First-principles data

[HSE] Zn5S2Te3 [I-4m2, no. 119]: theoretical band gap = 2.1 eV
[GGA-PBEsol] Cd2SeTe [I-42d]: theoretical band gap = 0.5 eV
[HISS] ZnNaKSe2, (001) thin film, about 8 Å thick (on the ordered crystal's own axes): theoretical band gap = 3.2 eV
[HSE] ZnBeS2 (100) [Pna21, no. 33], 15.5 Å film: theoretical band gap = 4.3 eV
[HSE] V4Pd [Fmmm], (010) surface, 4.2 Å film: theoretical band gap = 0.0 eV
[HSE12s] Zn8Cu (110) [I4/mmm, no. 139], 11.4 Å film: theoretical band gap = 0.0 eV
[GGA-PBEsol] AlAu5Pd6 (001) [Immm, no. 71], 6.2 Å film: theoretical band gap = 0.0 eV
[HISS] Ba2Se3 (010) [P-1, no. 2], 9.8 Å film: theoretical band gap = 2.9 eV
[PBEsol+DMFT] RuCo3 [P-6m2], (11-20) surface, 7.7 Å film: theoretical band gap = 0.0 eV
[HSE] GaInTi4 (100) [C2/m, no. 12], 13.5 Å film: theoretical band gap = 0.0 eV
[GGA-PBEsol] InBi2O4F (010) [C2/m, no. 12], 5.1 Å film: theoretical band gap = 1.2 eV
[rVV10] ZrS2I2 [P-1, no. 2], 2D slab, 2 layers: theoretical band gap = 1.3 eV